Computed values

Crystal & System & Functional & E_vac − E_F [eV] \\
\hline
AlPtCa & film with its surfaces parallel to the (100) planes, slab thickness of about 7 Å & SOGGA & 4.18 \\